Simulation summary

| formula | space group | case | method | remark | result |
|---|---|---|---|---|---|
| GaAl₂PAs₂ | #12 | - | PBEsol | - | average volume per atom 17.6 A^3/atom |
| MgZrSb(001) slab | #139 | 14.7 Å thick | MS-B86bl | doubtful: it includes the strain energy of another functional's geometry | surface energy γ 0.52 J/m^2 |